| Crystal | Symmetry | Case | Method | Remark | Result |
|---|---|---|---|---|---|
| NaInHfF6 | P312 | - | r2SCAN | doubtful | directionally averaged hole effective mass (harmonic mean) 1.874 m₀ |
| S2 Se1 Te1 Zn4 | R3m | - | PET-OMat-S (machine-learned potential) | - | ΔE_f -0.4 eV per atom |
| C1 Pt3 | P6_322 | - | PET-OMat-S (machine-learned potential) | - | wavenumber of the lowest-lying optical phonon at the Brillouin zone centre (negative if imaginary) 74.02 1/cm |
| Ca3 Mg1 O12 | C2 | - | SevenNet-l3i5 (machine-learned potential) | - | cell volume per atom 12 Å3/atom |
| lithium selenogallate | P4/nmm | Pccm order with 0% unlike pairs | RPA@r2SCAN | - | total energy with respect to the Ibam-ordered phase 403.3 meV atom⁻¹ |
| ordered Si0.75Sn0.25 | Fm-3m | - | LAK | - | density of states within about 0.2 eV of the Fermi energy 0.488 states/eV per atom; Fermi velocity averaged over the Fermi surface 14.07 10⁵ m/s |
| Au6 Si1 | R-3m | - | SevenNet-l3i5 (machine-learned potential) | - | stiffness matrix element C11 121.5 GPa; stiffness matrix element C12 152.9 GPa; stiffness matrix element C13 108.9 GPa; stiffness matrix element C33 117.8 GPa; stiffness matrix element C44 -21.03 GPa |
| In1 Rh2 U2 | P4/mbm | - | HSE06 | doubtful: it includes the strain energy of another functional's geometry | ΔE_f -0.9 eV per atom |
| C3H5N9 | P-1 | at 3 GPa | rVV10 | doubtful | directionally averaged hole effective mass (harmonic mean) 4.540 m₀ |
| LaTaO4 | Pbca | -2.4% biaxial strain in the (001) plane | r2SCAN | - | directionally averaged hole effective mass (harmonic mean) 1.066 m₀; energy relative to the unstrained structure 17.45 meV atom⁻¹; average of the two in-plane principal stresses (tension taken as positive) -8.332 GPa |
| Hf3MnPd12 | P4/mmm | +1.5% shear strain between [001] and [110] | r2SCAN | - | average distance from each atom to its closest neighbor 2.764 Å; shortest Hf–neighbor distance in the first coordination shell 2.730 Å; longest Hf bond length in the first coordination shell 2.885 Å |
| PdNi2CuIn2 | Cmmm | - | PET-OMat-S (machine-learned potential) | - | ΔE_f 0.0 eV per atom |